Simulation summary

| Crystal | Symmetry | Functional | Result |
|---|---|---|---|
| Zn2HgSe2Te | Cm | SOGGA | modulus of rigidity (Hill average) 18.63 GPa; Hill Young's modulus EH 50.16 GPa; polycrystalline Poisson's ratio ν (Hill average) 0.346; polycrystalline P-wave velocity 3.468 km/s; transverse sound velocity vt of the polycrystalline aggregate 1.681 km/s; elastic Debye temperature θD 190.1 K |
| Mg8In | I4/mmm | PET-OMat-S (machine-learned potential) | modulus of rigidity (Hill average) 14.54 GPa; Hill Young's modulus EH 38.36 GPa; elastic modulus C11 56.27 GPa; elastic modulus C12 23.11 GPa; elastic modulus C13 27.03 GPa; elastic modulus C33 51.37 GPa |
| cubic ScPtAs | F-43m, #216 | MACE-MPA-0 (machine-learned potential) | modulus of rigidity (Hill average) 33.07 GPa; Hill Young's modulus EH 90.88 GPa; elastic modulus C11 150.1 GPa; elastic modulus C12 105.4 GPa; elastic modulus C44 43.00 GPa; polycrystalline Poisson's ratio ν (Hill average) 0.374 |
| trigonal CsLaSe2 | P-3m1, #164 | PET-OMat-S (machine-learned potential) | modulus of rigidity (Hill average) 14.87 GPa; Hill Young's modulus EH 38.14 GPa; elastic modulus C11 53.53 GPa; elastic modulus C12 20.32 GPa; elastic modulus C13 14.78 GPa; elastic modulus C33 56.10 GPa |
| trigonal Cs2PuBr6 | P-3m1, #164 | PET-OMat-S (machine-learned potential) | modulus of rigidity (Hill average) 2.69 GPa; Hill Young's modulus EH 7.21 GPa; elastic modulus C11 17.14 GPa; elastic modulus C12 6.42 GPa; elastic modulus C13 3.17 GPa; elastic modulus C33 10.54 GPa |
| hexagonal BaHfAu2Ga2 | P-6m2, #187 | PET-OMat-S (machine-learned potential) | modulus of rigidity (Hill average) 31.58 GPa; Hill Young's modulus EH 82.64 GPa; elastic modulus C11 152.5 GPa; elastic modulus C12 72.90 GPa; elastic modulus C13 29.33 GPa; elastic modulus C33 105.1 GPa |
| orthorhombic Cu2NiSiSe4 | Fmm2, #42 | SevenNet-0 (machine-learned potential) | modulus of rigidity (Hill average) 17.64 GPa; Hill Young's modulus EH 48.22 GPa; largest normal-mode wavenumber at the simulation cell's Brillouin-zone center 347.9 cm-1; polycrystalline Poisson's ratio ν (Hill average) 0.367; polycrystalline P-wave velocity 3.974 km/s; transverse sound velocity vt of the polycrystalline aggregate 1.822 km/s |
| monoclinic Au3Ag2 | C2/m, #12 | SevenNet-l3i5 (machine-learned potential) | modulus of rigidity (Hill average) 17.63 GPa; Hill Young's modulus EH 50.36 GPa; polycrystalline Poisson's ratio ν (Hill average) 0.428; polycrystalline P-wave velocity 3.080 km/s; transverse sound velocity vt of the polycrystalline aggregate 1.091 km/s; elastic Debye temperature θD 140.6 K |
| Mg4SiGeO8 | F-43m | MACE-MPA-0+D3(BJ) (machine-learned potential) | modulus of rigidity (Hill average) 105.7 GPa; Hill Young's modulus EH 261.1 GPa; largest normal-mode wavenumber at the simulation cell's Brillouin-zone center 763.8 cm-1; ΔE_mix vs. Fd-3m Mg2SiO4 and Fd-3m Mg2GeO4 1.471 meV per atom; polycrystalline Poisson's ratio ν (Hill average) 0.235; polycrystalline P-wave velocity 8.845 km/s |
| Cu2B2STeSe2 | C2 | PET-MAD-S 1.6 (machine-learned potential) | modulus of rigidity (Hill average) 48.30 GPa; Hill Young's modulus EH 123.2 GPa; largest normal-mode wavenumber at the simulation cell's Brillouin-zone center 585.5 cm-1; ΔE_mix vs. C2 Cu2B2SSe3 and C2 Cu2B2STe3 12.08 meV per atom; polycrystalline Poisson's ratio ν (Hill average) 0.275; polycrystalline P-wave velocity 5.267 km/s |
| PtS-type platinum(II) oxide | - | DFT (PBEsol) | modulus of rigidity (Hill average) 39.78 GPa; Hill Young's modulus EH 112.4 GPa; elastic modulus C11 261.7 GPa; elastic modulus C12 153.2 GPa; elastic modulus C13 202.1 GPa; elastic modulus C33 355.6 GPa |
| CaPtGaAl2 | I4mm | PET-OMat-S (machine-learned potential) | modulus of rigidity (Hill average) 32.62 GPa; Hill Young's modulus EH 86.16 GPa; elastic modulus C11 106.1 GPa; elastic modulus C12 54.67 GPa; elastic modulus C13 68.29 GPa; elastic modulus C33 139.2 GPa |
| Li2YAlO4 | I-42m | PET-OMAD-S (machine-learned potential) | modulus of rigidity (Hill average) 55.01 GPa; Hill Young's modulus EH 141.6 GPa; elastic modulus C11 322.1 GPa; elastic modulus C12 73.84 GPa; elastic modulus C13 61.38 GPa; elastic modulus C33 105.5 GPa |
| tetragonal HfTiPd2Cu2Al2 | P-4m2, #115 | PET-MAD-S 1.6 (machine-learned potential) | modulus of rigidity (Hill average) 50.23 GPa; Hill Young's modulus EH 135.2 GPa; elastic modulus C11 227.8 GPa; elastic modulus C12 81.89 GPa; elastic modulus C13 127.0 GPa; elastic modulus C33 186.8 GPa |
| Sc3MgAg2 | P4/mmm | PET-MAD-S 1.6 (machine-learned potential) | modulus of rigidity (Hill average) 30.13 GPa; Hill Young's modulus EH 78.04 GPa; elastic modulus C11 88.27 GPa; elastic modulus C12 56.23 GPa; elastic modulus C13 51.22 GPa; elastic modulus C33 79.49 GPa |
| hexagonal Zr2Sn | P6_3/mmc, #194 | DFT (PBEsol) | modulus of rigidity (Hill average) 58.43 GPa; Hill Young's modulus EH 150.2 GPa; elastic modulus C11 206.4 GPa; elastic modulus C12 96.58 GPa; elastic modulus C13 51.35 GPa; elastic modulus C33 239.0 GPa |